Computed values

Task: estimate the r2SCAN result for an O vacancy with added N near the interface of amorphous HfO2 on amorphous InGa3Zn2O8 (2.0 Å into the amorphous HfO2 from interface 1) (remark: one site in one model; shallow levels aren't counted; the defect moves or rebonds away from this site; includes a wider rearrangement of the stack; a more oxidized form may be more stable).
Answer: stable charge state at the VBM of amorphous InGa₃Zn₂O₈ 5 e and defect charge state with the Fermi level at the conduction band edge of amorphous InGa₃Zn₂O₈ 4 e

Q: What does HISS give for interstitial In near the interface of amorphous Al2O3 on amorphous InGa3Zn2O8 (2.8 Å into the amorphous InGa3Zn2O8 from interface 1, bonded to 6 O at charge +3, bonded to 1 Ga + 3 O at charge +1) (remark: one site in one model; shallow levels aren't counted; includes a wider rearrangement of the stack)?
A: The stable charge state at the VBM of amorphous InGa₃Zn₂O₈ is 3 e and the defect charge state with the Fermi level at the conduction band edge of amorphous InGa₃Zn₂O₈ is 1 e.